DFT results

At the DFT (r2SCAN) level, Cu$_2$HfSc$_3$ (P4/mmm) shows a ρ$_{0λ}$ along c of 24.56 10⁻¹⁶ Ω m².

At the DFT (r2SCAN) level, Hf2CoZnGe2 (P3m1) shows a ρ$_{0λ}$ along c of 28.92 10⁻¹⁶ Ω m².

According to DFT-PBEsol, epsilon-dititanium nitride has a ρ$_{0λ}$ along c of 7.423 10⁻¹⁶ Ω m².

At the DFT-PBEsol level, Ta$_2$Ge$_3$ (I4/mmm) shows a ρ$_{0λ}$ along c of 9.798 10⁻¹⁶ Ω m².

According to r2SCAN+rVV10, In$_3$PtLa (I4mm) has a ρ$_{0λ}$ along c of 18.30 10⁻¹⁶ Ω m².

According to DFT-PBEsol, AuTi$_3$ (I4/mmm) (on the lattice of Ti3Cu) has a ρ$_{0λ}$ along c of 13.58 10⁻¹⁶ Ω m².

At the DFT-PBEsol level, Ag5Y (P4/mmm) (on the lattice of Mg5Y) shows a ρ$_{0λ}$ along c of 14.03 10⁻¹⁶ Ω m².

According to DFT (r2SCAN), Ga$_3$Ni$_2$Sr (P6/mmm) has a ρ$_{0λ}$ along c of 8.950 10⁻¹⁶ Ω m².

According to DFT (r2SCAN), CuAsSe (P$\bar{3}$m1) has a ρ$_{0λ}$ along c of 30.04 10⁻¹⁶ Ω m².

At the DFT (r2SCAN) level, SrTaIr2Al (I-4m2) shows a ρ$_{0λ}$ along c of 18.82 10⁻¹⁶ Ω m².

At the DFT (r2SCAN) level, TaTi2Mo3 (P4/mmm) shows a ρ$_{0λ}$ along c of 5.566 10⁻¹⁶ Ω m².

At the DFT-PBEsol level, Ga$_2$ZnAu$_3$ (P4/mmm) shows a ρ$_{0λ}$ along c of 12.28 10⁻¹⁶ Ω m².

According to DFT (r2SCAN), Al$_2$Pd$_3$Y (P6/mmm) has a ρ$_{0λ}$ along c of 6.626 10⁻¹⁶ Ω m².

At the DFT (r2SCAN) level, Ag$_3$Cd$_2$Sr (P6/mmm) shows a ρ$_{0λ}$ along c of 9.216 10⁻¹⁶ Ω m².

According to DFT (r2SCAN), AlZrHf (P6$_3$/mmc) has a ρ$_{0λ}$ along c of 8.729 10⁻¹⁶ Ω m².

At the DFT (r2SCAN) level, AgVZr (P4/nmm) shows a ρ$_{0λ}$ along c of 19.12 10⁻¹⁶ Ω m².

According to DFT-PBEsol, CuTaGe (P6$_3$/mmc) (on the lattice of ZrCuGe) has a ρ$_{0λ}$ along c of 12.93 10⁻¹⁶ Ω m².

According to DFT-PBEsol, Au$_2$B (P6$_3$/mmc) has a ρ$_{0λ}$ along c of 8.534 10⁻¹⁶ Ω m².

At the DFT (r2SCAN) level, ZrWGeSi3 (P4mm) (on the lattice of TaWGeSi3) shows a ρ$_{0λ}$ along c of 22.03 10⁻¹⁶ Ω m².

According to DFT (r2SCAN), Ti$_5$Zn (P$\bar{6}$m2) (remark: doubtful) has a ρ$_{0λ}$ along c of 45.26 10⁻¹⁶ Ω m².

According to DFT-PBEsol, AlB2-type hafnium diboride has a ρ$_{0λ}$ along c of 23.01 10⁻¹⁶ Ω m².

At the DFT-PBEsol level, tantalum diarsenide (P4/nmm) shows a ρ$_{0λ}$ along c of 29.36 10⁻¹⁶ Ω m².

At the DFT (r2SCAN) level, ZrNi4Ag (F-43m) (-1.2% biaxial strain in the (001) plane) shows a ρ$_{0λ}$ along c of 12.75 10⁻¹⁶ Ω m², a strain-induced change in total energy of 3.672 meV per atom and a ⟨σ$_∥$⟩ (tension positive) of -3.867 GPa.

According to DFT-PBEsol, Al$_4$MgSr (P6/mmm) (on the lattice of SrMgGa4) has a ρ$_{0λ}$ along c of 16.09 10⁻¹⁶ Ω m².